DFT results

Formula	Space group	System	Theory	Remark	Specific surface energy [J/m²]
hexagonal La₅Si₃O₁₃(112̄0) slab	P6₃/m, No. 176	-	DFT-r2SCAN	-	0.75
tetragonal W₅Nb₈Sn₄O₃₉(100) slab	P4, No. 75	-	DFT-r2SCAN	-	0.77
Ta3VNi2	Fmm2	(131) surface	DFT-r2SCAN	-	2.65
monoclinic ordered Hg₀.₅Zn₀.₅AsP(210) slab	P2₁/c, No. 14	-	DFT-r2SCAN	-	0.43
monoclinic Cd₅Mg₂Sb₂Te₄(110) slab	C2/c, No. 15	-	r2SCAN+rVV10	perhaps lowered by a distortion	0.46
triclinic CoFeWTaGeSi(111) slab	P1, No. 1	ISPIN = 1	DFT-r2SCAN	may be polar	2.70
Fe2PdCu	P4mm	(103) surface	DFT-r2SCAN	-	1.99
orthorhombic ordered Sr₀.₂₅Ca₀.₇₅Lu₂O₄(010) slab	Pmc2₁, No. 26	-	DFT-r2SCAN	-	1.04
tetragonal NiYP₂(116) slab	I4̄m2, No. 119	ISPIN = 1	DFT-r2SCAN	-	1.40
Ni5Pt3	P2/m	(10-1) surface	DFT-r2SCAN	-	1.86
cubic PbTlPt(110) slab	F4̄3m, No. 216	-	r2SCAN+rVV10	-	0.77
Y5Ge4	Cmce	(112) surface	DFT-r2SCAN	-	1.23
hexagonal AgBa₂Li₂AsTe₂(112̄0) slab	P6₃mc, No. 186	-	r2SCAN+rVV10	-	0.63
tetragonal YTbSb₂(110) slab	P4/mmm, No. 123	-	DFT-r2SCAN	-	0.61
Mn2FeRh4Pb	Pmmn	(001) surface	DFT-r2SCAN	-	1.16
orthorhombic Ta₂₉BiN₅₀(111) slab	Amm2, No. 38	-	DFT-r2SCAN	may be polar	1.65
InBO3	P6322	(10-11) surface	DFT-r2SCAN	-	1.32
orthorhombic Ni₂Nb₃Si(101) slab	Imma, No. 74	ISPIN = 1	DFT-r2SCAN	-	2.49
orthorhombic HfSc₃Ca₂O₈(001) slab	Pmn2₁, No. 31	-	DFT-r2SCAN	-	1.08
monoclinic ordered InSb₀.₂As₀.₄P₀.₄(302̄) slab	C2, No. 5	-	r2SCAN+rVV10	-	0.70
tetragonal Zn₃₁PbTe₃₂(114) slab	P4̄m2, No. 115	-	r2SCAN+rVV10	-	0.48
orthorhombic HfCs₂O₃(100) slab	Pnma, No. 62	-	r2SCAN+rVV10	-	0.34
cubic Mn₃As₂O₈(100) slab	P4₃32, No. 212	-	DFT-r2SCAN	may be polar	0.72
trigonal CuCo₂Te(0001) slab	P3̄m1, No. 164	-	DFT-r2SCAN	-	0.08